Computed values

Within LAK + defect scattering theory, a Ni_Pt center in orthorhombic PtSi (platinum silicide) in Pnma (remark: not checked against measurements; the crystal distorts easily, so it may depend on the cell; spin-orbit coupling would change it) is found to have a Tr(Δρ_0)/(3c) (c → 0) of 4.55 μΩ cm per at.%. The (C_Si–Cu_i) defect complex in α-quartz silica (ground-state structure at each charge state q) was studied in DFT (r2SCAN) (remark: not checked against measurements), where its relaxation volume ΔV_rel of the +2 charge state, Fermi energy at the valence band edge equals -10.0 Å3 and its relaxation volume of the defect with charge +2, electron chemical potential at the CBM equals 19.8 Å3. An O atom (neighbours In at 2.14 Å (which has 6 O), In at 2.17 Å (4 O), Zn at 2.20 Å (5 O), In at 2.21 Å (6 O); 3.76 Å from the defect) at an O vacancy holding one H (charge 0; as H on metal; the missing O was bonded to 3 In and 1 Ga; nearest metals In at 2.0 Å, Ga at 2.1 Å, In at 2.2 Å, In at 2.3 Å and Zn at 3.2 Å) in amorphous In-Ga-Zn-O (In:Ga:Zn = 3:1:2) was studied in DFT (r2SCAN) (remark: a learned potential made the glass; it may ionize in a larger cell; this form is never the stable one in HSE06), where its s contribution to the local spin moment in the PAW sphere equals 0.004 electrons and its spin-up minus spin-down p occupancy of the atom's PAW sphere equals 0.047 electrons. the gas-phase reaction InHBr2 → InBr2 + H was studied in ωB97M-V//PBE0-D3(BJ) (remark: not checked against measurements), where its bond dissociation enthalpy at 298 K equals 279.5 kJ/mol, its Gibbs free energy change of the reaction at 298 K and 1 bar equals 245 kJ/mol, its Gibbs free energy change of the reaction at 500 K and 1 bar equals 222 kJ/mol and its Gibbs free energy change of the reaction at 700 K and 1 bar equals 198 kJ/mol.